Computed values

Nb5Mo (P4/mmm), (110) facet, 9.2 Å thick film
functional: r2SCAN+SOC
specific surface energy: 2.36 J m-2

FePdNi3 (P-1), (100) facet, 8.2 Å thick film
functional: r²SCAN
mean NN distance: 2.414 Å
geometric slab thickness excluding atomic radii: 7.308 Å
smallest interatomic separation: 2.348 Å

La3Ga3Al (P-1), neutral Al-on-La antisite (next to 2 Al, 6 Ga and 4 La), 28-atom cell, from the pure elements
functional: HSE06
remark: doubtful: it includes the strain energy of another functional's geometry
E_form: 1.31 eV

Nb2Mo6CN7 (P3m1), P on the N site (site 6 of 7), 14.3% P doping
functional: mBEEF
electronic DOS in a window of about ±0.4 eV centered on the Fermi energy: 0.349 states/eV per atom

MgPt2Ga (P4/mmm)
functional: HSE06
electronic DOS in a window of about ±0.4 eV centered on the Fermi energy: 0.191 states/eV per atom

SnPb4Se5S (C2/m)
functional: r²SCAN
electronic DOS in a window of about ±0.4 eV centered on the Fermi energy: 0.306 states/eV per atom

Fe8Si (I4/mmm)
functional: HSE06
calculated band gap: 0.00 eV

BaPtPdAl2 (Cmme), (110) facet, 4.5 Å thick film
functional: r2SCAN+SOC
remark: doubtful: it includes the strain energy of another functional's geometry
specific surface energy: 0.82 J m-2

stannite Cu2ZnGeSe4 (I-42m)
functional: Hartree-Fock
calculated E_gap (HOMO-LUMO): 7.535 eV

Ca2LaCu4Ga2 (C2/m)
functional: PET-OMat-S (machine-learned potential)
incompressibility: 59 GPa

HfNb2B4 (Immm), (010) facet, 8.3 Å thick film
functional: rMS-RPBEl
remark: doubtful: it includes the strain energy of another functional's geometry
specific surface energy: 3.91 J m-2

ordered LaSe0.8S0.2 (I4/mmm)
functional: PBEsol
elastic tensor component C33: 200.2 GPa
elastic tensor component C44: 18.20 GPa
Voigt-Reuss-Hill Poisson ratio ν_VRH: 0.299
polycrystalline P-wave velocity: 4.451 km/s
speed of sound (shear waves, polycrystal): 2.382 km/s
elastic Debye temperature θD: 264.9 K

HfZrCSi, film, in (110) orientation,, thickness: approx. 12 Å, indexing: ordered cell, substitution: Ge for outermost Si
functional: HSE06
electronic DOS in a window of about ±0.2 eV centered on the Fermi energy: 0.159 states/eV per atom

AgSn5 (Fmmm), neutral Sn-on-Ag antisite, Sn-rich environment, 24 atoms per supercell
functional: PBEsol
E_form: 0.46 eV

RhCoZnSn (F-43m), (110) facet, 4.3 Å thick film
functional: PBEsol
mean NN distance: 2.555 Å
geometric slab thickness excluding atomic radii: 2.708 Å
smallest interatomic separation: 2.513 Å

Sc6Ag5Bi (Immm), neutral vacancy on the Ag sublattice (site 3 of 3), pure-element reservoirs, 24-atom supercell
functional: r²SCAN
E_form: 1.26 eV